Computed values

compound & space group & system & functional & remark & result \\
\hline
Ti-Ru-Al compound Ti$_2$RuAl$_3$ & I$\bar{4}$m2, #119 & biaxial ε$_∥$ = +2.4%, (001) plane & PBE & - & density of states within about 0.4 eV of the Fermi level 0.574 states/eV per atom; energy relative to the unstrained cell 9.140 meV/atom; mean in-plane stress, positive in tension 3.756 GPa \\
GaAlPSb & R3m & - & rSCAN & - & calculated band gap 0.64 eV \\
W3ReSe8 & P-6m2 & at 4.5 GPa & PBE+D3(BJ) & doubtful: the average over energy may be far from the value at the Fermi level itself, and can even change the other way & density of states within about 0.4 eV of the Fermi level 0.239 states/eV per atom \\
PbLa2TiO6 & R-3 & - & PBEsol & - & formation energy -2.90 eV per atom \\
niobium phosphide NbP & P6$_3$/mmc, #194 & input structure: wurtzite (B4) & LDA & - & formation energy -0.57 eV per atom \\
Ir-Cu-Al compound IrCuAl & F$\bar{4}$3m, #216 & - & PBE & - & density of states within about 0.2 eV of the Fermi level 0.472 states/eV per atom; mean Fermi velocity 4.781 10⁵ m/s \\
Ge$_3$N$_8$Si$_3$ & R3, #146 & - & PET-OMAD-S (machine-learned potential) & - & volume 10.4 Å³ per atom \\
L10 CuNi & - & biaxial ε$_∥$ = -2.4%, (001) plane & PBE & - & mean Fermi velocity 3.050 10⁵ m/s; energy relative to the unstrained cell 8.135 meV/atom \\
VSi & Fm-3m & - & r2SCAN & - & density of states at the Fermi level 0.923 states/eV per atom; mean Fermi velocity 4.018 10⁵ m/s; shear modulus (Hill average) 26.41 GPa; Young's modulus (Hill average) 74.70 GPa; elastic constant C11 316.3 GPa; elastic constant C12 58.80 GPa \\
europium iron oxide Eu$_3$FeO & Pm$\bar{3}$m, #221 & - & PBE & - & volume 24.1 Å³ per atom \\
Al$_8$As$_3$P$_2$Sb$_3$ & P3m1, #156 & -2.4% [0001] uniaxial strain & r2SCAN & - & mean transverse strain 0.493 % \\
lanthanum neodymium iron oxide LaNdFeO$_4$ & I4mm, #107 & - & PBEsol & - & volume 13.5 Å³ per atom \\